First-principles data

Formula; Symmetry; Case; Functional; Remark; Density of states within about 0.4 eV of the Fermi energy [states/eV per atom]
La8As4PSe3; #166; -; optB88-vdW; -; 0.383
Nb2CSe2; #164; N atom occupying a C lattice site, 11.1% N-doped; OFR2; doubtful: the cells may differ in a second way, such as a distortion that only some of them made, so their differences needn't come from the stated change; 0.255
Ni2C; #140; -; PBEsol; -; 0.543
Ti7VC4; #160; Zr atom occupying a Ti lattice site (site 2 of 3), 14.3% Zr-doped; HLE17; -; 0.788
ordered YPt2Ge1.5Si0.5; #115; neutral Ar interstitial, 30 atoms/cell; r2SCAN+rVV10; -; 0.321
Co2Ga3Sn; #42; -; PBEsol; -; 0.644
La2ZnO2; #139; -; SOGGA11; -; 0.587
HfPd9Zn2; #123; Ga atom occupying a Zn lattice site, substituted fraction x = 1/4; BEEF-vdW; -; 0.780